NbIr<sub>2</sub>Co in P4/mmm, substitutional Mn on the Co site, 1 of 8 replaced by PET-OMat-S (machine-learned potential) => substitution energy 0.14 eV
Na<sub>3</sub>GaI<sub>4</sub> in I4/mmm, substitutional Sn on the Ga site, 1 of 4 replaced by PBEsol => substitution energy 1.18 eV
6H-BaFeO<sub>3</sub>, substitutional Cd on the Fe site (site 2 of 2), 1 of 6 replaced by PBEsol => substitution energy 2.91 eV
Ca<sub>2</sub>Cu<sub>4</sub>AlGe<sub>3</sub> in C222, substitutional Ag on the Cu site (site 3 of 3), 1 of 12 replaced by r²SCAN => substitution energy 0.42 eV